Computed values

crystal & symmetry & theory & calculated band-gap energy [eV] \\
\hline
TiAu3Al & Pm-3m & r2SCAN meta-GGA & 0.00 \\